First-principles data

At the PBE level, a neutral As interstitial in CuPt-ordered Ga2PAs [R3m] (28-atom cell) shows a net spin moment of the cell of 1 μB and a largest spin moment on one atom of 0.204 μB.

According to PBEsol, P_C (next to 1 Si and 3 Ti) in TiSiC2 [P3m1] (under -1.5% of biaxial strain in the (0001) plane (on the ordered crystal's own axes), 1 in 16) (remark: doubtful: the moment doesn't fit the electron count, so bands are partly filled on this k-mesh) has a net spin moment of the cell of 0.787 μB and a largest spin moment on one atom of 0.092 μB.

At the PBE level, Se_Cl in cesium silver indium chloride double perovskite [Fm-3m] (16.7% Se) shows a net spin moment of the cell of 0.999 μB and a largest spin moment on one atom of 0.335 μB.

According to PBE, a neutral Mg vacancy (site 1 of 2) in Mg2Cd4ZnHgTe8 [Imm2] (32-atom cell) (remark: doubtful: the moment doesn't fit the electron count, so bands are partly filled on this k-mesh) has a net spin moment of the cell of 0.747 μB and a largest spin moment on one atom of 0.084 μB.

At the LDA level, neutral V_F (site 1 of 3) in Mg2KRbF6 [P4/mmm] (30-atom cell) shows a net spin moment of the cell of 0.996 μB and a largest spin moment on one atom of 0.503 μB.

According to r2SCAN, Se_P in hexagonal lithium phosphide (1 in 6) (remark: doubtful: the moment doesn't fit the electron count, so bands are partly filled on this k-mesh) has a net spin moment of the cell of 0.850 μB and a largest spin moment on one atom of 0.011 μB.

According to PBE, neutral V_Li in ferroelectric lithium tantalate [R3c] (40-atom cell) has a net spin moment of the cell of 0.999 μB and a largest spin moment on one atom of 0.107 μB.

At the PBEsol level, neutral V_Zr (site 2 of 2) in ordered Hf0.25Zr0.75O2 [Amm2] (24-atom cell) shows a net spin moment of the cell of 3.999 μB and a largest spin moment on one atom of 0.571 μB.

According to PBEsol, Pb substituting for Ga (site 2 of 3) in InGa3O6 [Cm] (16.7% Pb) (remark: doubtful) has a net spin moment of the cell of 0.302 μB and a largest spin moment on one atom of 0.063 μB.

At the PBE+D3 level, Ga_Si in 2H-silicon carbide (1 in 18) (remark: doubtful) shows a net spin moment of the cell of 0.255 μB and a largest spin moment on one atom of 0.037 μB.

According to PBEsol, Zn_Al in chalcopyrite Ga0.5Al0.5N (1 in 8) (remark: doubtful) has a net spin moment of the cell of 0.327 μB and a largest spin moment on one atom of 0.031 μB.

At the PBE level, Bi_Sn in SnSrS3 [Pnma] (1 in 8) (remark: doubtful) shows a net spin moment of the cell of 0.332 μB and a largest spin moment on one atom of 0.047 μB.

At the LDA level, neutral V_In (site 1 of 3) in In3ScO6 [R3] (30-atom cell) shows a net spin moment of the cell of 3 μB and a largest spin moment on one atom of 0.589 μB.

At the PBE level, a neutral As vacancy (site 3 of 5) in Al4BAs5 [Cm] (30-atom cell) (remark: doubtful) shows a net spin moment of the cell of 0.248 μB and a largest spin moment on one atom of 0.019 μB.

At the PBE level, a neutral N vacancy (next to 2 Ge and 1 Si) in Ge5SiN8 [I-4] (28-atom cell) shows a net spin moment of the cell of 0.998 μB and a largest spin moment on one atom of 0.390 μB.

At the PBEsol level, Nb_Ti (site 2 of 3) in ordered Hf0.25Ti0.75O2 [P2] (1 in 6) shows a net spin moment of the cell of 0.999 μB and a largest spin moment on one atom of 0.247 μB.

According to LAK, Bi substituting for S in rock-salt CdS [Fm-3m] (1 in 16) (remark: doubtful: the moment doesn't fit the electron count, so bands are partly filled on this k-mesh) has a net spin moment of the cell of 0.778 μB and a largest spin moment on one atom of 0.280 μB.

According to vdW-DF, neutral V_C in Al2CTe [R3m] (28-atom cell) (remark: doubtful: the moment doesn't fit the electron count, so bands are partly filled on this k-mesh) has a net spin moment of the cell of 1.777 μB and a largest spin moment on one atom of 0.341 μB.

According to PBE, Ti_Y in Al2BiYO6 [R32] (1 in 4) (remark: doubtful) has a net spin moment of the cell of 0.999 μB.

According to PBE+D3, neutral V_Br in Zn2PBr [R3m] (28-atom cell) (remark: doubtful: a missing or small moment may come from starting with too little spin, or none) has a net spin moment of the cell of 0.000 μB and a largest spin moment on one atom of 0.000 μB.

According to PBE, neutral V_Ba in BYNO [Fm-3m] (30-atom cell) (remark: doubtful: the moment doesn't fit the electron count, so bands are partly filled on this k-mesh) has a net spin moment of the cell of 1.555 μB and a largest spin moment on one atom of 0.184 μB.

According to PBEsol, neutral N_i in ordered Sc0.5Al0.5N [P3m1] (36-atom cell) has a net spin moment of the cell of 1 μB and a largest spin moment on one atom of 0.187 μB.

At the PBE+D3(BJ) level, Cd_Al in Al4ZnMgO8 [I-4m2] (1 in 8) (remark: doubtful: a missing or small moment may come from starting with too little spin, or none) shows a net spin moment of the cell of 0.000 μB and a largest spin moment on one atom of 0.000 μB.

At the r2SCAN level, neutral V_Ga (site 2 of 2) in Al2GaInN4 [Cm] (32-atom cell) shows a net spin moment of the cell of 3 μB and a largest spin moment on one atom of 0.525 μB.